Calculated properties

compound  system  functional  remark  ³¹P isotropic hyperfine interaction a_iso [MHz]  ³¹P dipolar HFC A_dip (A∥ = A_iso + 2A_dip) [MHz]
zinc-blende GaP  Cu-on-Ga substitution (Cu_Ga), charge -1, spin 1/2, about C1 symmetry, nucleus: P with 4 Ga at 2.36 to 2.39 Å, 5.93 Å from the atom with the most spin  DD-PBE0 on HSE06 geometries  the isotropic part lacks core polarization  25.7  13.5